Calculated properties

At the HSE06 on r2SCAN geometries level, an O atom (bonded to 4 Zn; 2.60 Å from the defect) at an O vacancy with one H 4.0 Å away (charge -1; as H on metal; the missing O was bonded to 2 In and 2 Zn; the metals nearest to the vacant site are In at 1.3 Å, In at 1.7 Å, In at 2.8 Å, Zn at 3.8 Å and Ga at 3.8 Å) in amorphous indium gallium zinc oxide with an atomic ratio of In:Ga:Zn = 3:1:2 (remark: such values missed their lab check; a learned potential made the glass; metals trap two of the electrons, and in HSE06 such forms are almost never as stable as charge +1) shows a ¹⁷O NMR quadrupolar coupling parameter C_Q of 1.14 MHz.
At the harmonic transition-state theory on optB88-vdW//rev-vdW-DF2 level, the reaction Ru(C6H6)(tmm)* → Ru(CH2C(CH)CH2)(C6H6)* + H* on Ru(0001) precovered with 3.1 tmm per nm² (1.59 nm² cell, tmm: trimethylenemethane) (remark: the same calculation in rev-vdW-DF2 missed its lab check on clean surfaces' barriers; may be too fast, as any rise to the separated fragments isn't counted) shows a log10 kf(200 °C) in s⁻¹ of -10.1, a log10 kf(300 °C) in s⁻¹ of -6.2, a log10 kf(400 °C) in s⁻¹ of -3.4 and a decadic logarithm of the reactive sticking coefficient at 300 °C in the absence of blocking by the layer of -17.2.
According to harmonic transition-state theory on r2SCAN+rVV10//rev-vdW-DF2, W(CH₃)₆* → W(CH₃)₅* + CH₃* on silicon-terminated tetragonal WSi₂(112) with 7.2 preadsorbed H/nm² (1.24 nm² cell) (remark: the same calculation in rev-vdW-DF2 missed its lab check on clean surfaces' barriers; any barrier to entering the layer is left out; may be too fast, as any rise to the separated fragments isn't counted) has a decadic logarithm of the reactive sticking coefficient at 300 °C in the absence of blocking by the layer of -5.7.
According to RPBE, Au segregated to the coincidence interface between Mo(001) and TiN(001) (one solute atom per 0.79 nm², matched at 8:9 surface cells, rotated by 45°, TiN strained by -0.7% and -0.7%) (remark: the same calculation in r2SCAN missed its lab check; an idealized interface, with no sites tried inside the TiN) has an effect of solute on work of separation, per solute atom, Rice-Wang (positive = cohesion-enhancing, negative = embrittling), Mo-side fracture surface carrying the solute of 0.01 eV.
According to PBEsol, interstitial Au in anatase TiO2 (I41/amd) (in the lowest form on its migration path) (remark: not checked against measurements) has an Ω_rel for q = +1 with EF at the valence-band maximum of 11.5 Å3 and a charge-state +1 relaxation volume, Fermi level pinned to the conduction band edge of 10.3 Å3.
According to HSE06, As on N's site next to a vacancy of N in wurtzite GaN (P63mc) (net spin 1 μB at charge 0 and 0 μB at charge -1) (remark: such barriers missed their lab check, and real ones can be far lower) has a ΔEb for electron capture, q = 0 (classical, from potential energy curves along the configuration coordinate) of 0.03 eV, a Marcus barrier for conduction-band electron capture by the 0 charge state of 0.03 eV, a classical hole trapping barrier from configuration-coordinate potential energy curves, defect charge -1 before capture of 2.44 eV and a Marcus barrier for hole capture in charge state -1 of 1.60 eV.
At the DD-PBE0 on HSE06 geometries level, a nearest-neighbor Ge_Al–Mg_Al pair in wurtzite aluminum nitride (charge +1, spin 1/2, about Cs symmetry, nucleus: N with 4 Al at 1.88 to 1.90 Å, 2.9 Å from the atom with the most spin) shows an isotropic hyperfine parameter A_iso of ¹⁴N of 2.37 MHz, a dipolar hyperfine coupling T of ¹⁴N (A∥ = A_iso + 2T) of 3.39 MHz, a quadrupolar coupling constant CQ for nitrogen-14 of 0.40 MHz and a local spin population from Voronoi analysis of 0.060 electrons.
According to TASK, an As dangling bond (backed by one Al, one Ga and one In) with added Br near the interface of Al₂O₃ on As-terminated In₀.₅Ga₀.₅As(001) (0.8 Å into the In0.5Ga0.5As from interface 2, the lower As-terminated (001) face of In0.5Ga0.5As against Al2O3) (remark: one site in one model; shallow levels aren't counted; a lower structure may be missing; the passivant doesn't stay bonded at the defect; includes a wider rearrangement of the stack; the defect moves or rebonds away from this site) has a stable charge state at the VBM of In₀.₅Ga₀.₅As of -1 e and a charge state with the lowest formation energy for EF at the CBM of In₀.₅Ga₀.₅As of -2 e.
According to LC-ωPBE-D3(BJ)/SMD//B3LYP-D4, HF attack on a SiF₃-OSi(OH)₃ cluster representing SiO₂ with Si–O bond rupture in aqueous medium (2 further explicit waters, etchant at 1 mol/L, associative path) (remark: this method missed its lab check) has a ΔG(separated reactants → reactant complex) at 25 °C of 21.8 kJ mol⁻¹, a ΔG at 25 °C from the separated reactants to the first transition state (Si–F bond formation with hydrogen transfer) of 36.0 kJ mol⁻¹, a Gibbs free energy of the first intermediate (adduct) relative to the separated reactants at 25 °C of 4.3 kJ mol⁻¹, a ΔG‡ of TS2 (Si–O bond making with H transfer, 25 °C) measured from the separated reactants of 43.9 kJ mol⁻¹, a G_rel of intermediate 2 (adduct, 25 °C, reference: reactants at infinite separation) of 11.7 kJ mol⁻¹ and a ΔG(TS3, Si–O cleavage + H transfer) vs. separated reactants at 25 °C of 29.1 kJ mol⁻¹.
At the r2SCAN level, an In atom (neighbours O at 2.08, 2.12, 2.18, 2.23 and 2.62 Å; H at 1.84 Å; nearest metal In at 2.96 Å; 1.84 Å from the defect) at an O vacancy holding one H (charge +1; as H on metal; the missing O was bonded to 3 In; nearest metals In at 2.1 Å, In at 2.2 Å, In at 2.9 Å, In at 3.7 Å and In at 3.7 Å) in amorphous indium gallium zinc oxide with an atomic ratio of In:Ga:Zn = 4:1:1 (remark: not checked against measurements; a learned potential made the glass; without the cell's charged background, about 0.2 eV higher per unit of positive charge; with the core hole its sign may differ) shows an In 1s BE shift (initial state only) vs. mean In BE of the defect-free film of 0.15 eV and a defect-induced initial-state shift in the In 1s binding energy of the same atom of 0.24 eV.
At the ωB97M-V//ωB97X-D3(BJ) level, gaseous MnCp(CO)2(CNMe) (name: dicarbonyl(cyclopentadienyl)(methyl isocyanide)manganese) shows a contribution of manganese 3d atomic orbitals to the molecular orbital that loses an electron on vertical ionization of 71 %, a contribution of carbon 2p atomic orbitals to the molecular orbital that loses an electron on vertical ionization of 14 %, a contribution of nitrogen 2p atomic orbitals to the molecular orbital that loses an electron on vertical ionization of 7 %, a contribution of oxygen 2p atomic orbitals to the molecular orbital that loses an electron on vertical ionization of 5 % and an RMS radius of the vertically ionized orbital of 1.6 Å.
At the HISS level, F-doped amorphous In-Zn-O (one F_O, In:Zn = 1:3) (at an O site originally bonded to Zn at 1.95 Å, Zn at 1.98 Å, Zn at 2.01 Å, In at 2.22 Å) (remark: a learned potential made the glass; not checked against measurements; one site in one model) shows a Fermi level, counted upwards from the conduction band minimum, at which the ion takes two electrons and parts into a neutral O vacancy and a distant ion (charge +1) of 0.27 eV.